The (110) surface plane of alpha-dilithium oxide (film thickness 11.3 Å) was studied in SCAN (remark: doubtful: it includes the strain energy of another functional's geometry), where its surface energy per unit area equals 1.12 J m⁻².

The (100) surface of IrB (Cmcm) (4.0 Å film) was studied in DFT (LDA) (remark: doubtful: it includes the strain energy of another functional's geometry), where its surface energy per unit area equals 3.05 J m⁻².

Within PET-OMAD-S (machine-learned potential), the (001) surface of AgSn2Bi (P21/m) (11.1 Å film) is found to have a surface energy per unit area of 0.40 J m⁻².

Within DFT (r2SCAN), the (101) surface of RhAl8 (I4/mmm) (10.7 Å film) is found to have a surface energy per unit area of 1.11 J m⁻².

The (110) surface plane of IrBiP (P21/c, no. 14) (film thickness 8.6 Å) was studied in vdW-DF3-opt1 (remark: doubtful: it includes the strain energy of another functional's geometry), where its surface energy per unit area equals 1.44 J m⁻².

The (100) surface plane of Cs3VO2S2 (Imm2, no. 44) (film thickness 13.0 Å) was studied in PBEsol+U (remark: doubtful: it includes the strain energy of another functional's geometry), where its surface energy per unit area equals 0.04 J m⁻².

The (11-20) surface of MgCuP (P63mc) (7.9 Å film) was studied in PET-MAD-S 1.6 (machine-learned potential), where its surface energy per unit area equals 0.97 J m⁻².

Within hybrid DFT (HSE06), the (001) surface plane of Pd5AuAl6 (P2/m, no. 10) (film thickness 13.0 Å) (remark: doubtful: it includes the strain energy of another functional's geometry) is found to have a surface energy per unit area of 1.27 J m⁻².

Within MACE-MPA-0 (machine-learned potential), the (10-10) surface of Sc3PtGa2Al3 (P-62m) (11.5 Å film) is found to have a surface energy per unit area of 1.43 J m⁻².

Within DFT (r2SCAN), the (101) surface of MoIr3Al2 (P4/mmm) (13.8 Å film) is found to have a surface energy per unit area of 2.80 J m⁻².

Within HSE12, the (001) surface plane of La2Ni3Si2 (C2/m, no. 12) (film thickness 5.9 Å) (remark: doubtful: it includes the strain energy of another functional's geometry) is found to have a surface energy per unit area of 1.31 J m⁻².

Within r2SCAN+rVV10, the (001) surface of Mn2Zn5 (C2/c) (10.2 Å film) (remark: not the ground state; doubtful: it includes the strain energy of another functional's geometry) is found to have a surface energy per unit area of 1.63 J m⁻².